Calculated properties

Compound & Space group & Theory & Result \\
\hline
CaCrLaMnO6 & Pc, monoclinic & r2SCAN+U & La 5d orbital occupancy per atom 1.2; occupied La 5d band centre relative to the VBM -3.65 eV; La 4f orbital occupancy per atom 0.2; occupied La 4f band centre relative to the VBM -2.57 eV; Mn 3d orbital occupancy per atom 4.8; occupied Mn 3d band centre relative to the VBM -4.72 eV \\
Ni5Pd6Cu & Immm & r2SCAN & Ni 3d orbital occupancy per atom 8.7; centre of gravity of the occupied Ni 3d states with respect to the Fermi energy -1.94 eV; Pd 4d orbital occupancy per atom 9.3; centre of gravity of the occupied Pd 4d states with respect to the Fermi energy -3.20 eV; Cu 3d orbital occupancy per atom 9.8; centre of gravity of the occupied Cu 3d states with respect to the Fermi energy -2.36 eV \\